DFT results

Task: estimate the DD-RSH-CAM result for a Ti_W center in 2H-WS2.
Answer: distance from the Ti atom to its nearest neighbour, S (charge 0) 2.38 Å, displacement of the Ti atom from the lattice site (charge 0) 0.01 Å, distance from the Ti atom to its nearest neighbour, S (charge -1) 2.38 Å, displacement of the Ti atom from the lattice site (charge -1) 0.01 Å, distance from the Ti atom to its nearest neighbour, S (charge -2) 2.39 Å and displacement of the Ti atom from the lattice site (charge -2) 0.02 Å

Task: estimate the DD-RSH-CAM result for interstitial Ti in wurtzite CdS (P63mc) (remark: this charge state isn't settled).
Answer: distance from the Ti atom to its nearest neighbour, S (charge +3) 2.48 Å and distance from the Ti atom to its nearest neighbour, S (charge +2) 2.69 Å